Computed values

GeSi₂Sn (P4̄m2), -1.5% biaxial strain in the (001) plane; B3PW91; calculated lowest direct bandgap: 1.433 eV